According to PET-MAD, on structures that it relaxed and DFT didn't, the (110) face of B2 AlCo (remark: on (110), next to Co) has a barrier to splitting gaseous CH4 by a learned potential, which relaxed the structures of 0.749 eV, a barrier to splitting adsorbed CH4 by a learned potential, which relaxed the structures of 0.80 eV and a transition-state energy for splitting CH4 by a learned potential, which relaxed the structures of 0.75 eV.